Computed values

Hg2SSe in P3m1, No. 156 by Stillinger-Weber (force field) → stiffness matrix element C44 19.15 GPa